{"formula": "Cu(hfac)(cod) adsorbed on Al-terminated θ-CuAl2(001) precovered with 21.9 Cu per nm²", "case": "1.83 nm² cell, cod: 1,5-cyclooctadiene, hfac: hexafluoroacetylacetonate", "xc": "rev-vdW-DF2", "remark": "the surface itself rearranges; the layer rearranges into a lower form than its reference; an adsorbed state may be short-lived; it may split as it lands; the layer is metastable", "length of the Cu–O bond in the adsorbed state [Å]": 2.12, "longest intra-adsorbate C-F bond length [Å]": 1.37}